Simulation summary

C$_2$In$_2$TaTi$_3$ (space group P3m1)
functional: r2SCAN
ΔH$_f$: -0.73 eV per atom